DFT results

Calculations on C1 F1 La1 O3 [#189] with r2SCAN meta-GGA yield a calculated least direct gap of 4.89 eV.
With HSE06 hybrid DFT, we obtain for AlZrBr7 [Pc] a calculated least direct gap of 4.22 eV and a calculated band gap with spin-orbit coupling of 4.13 eV.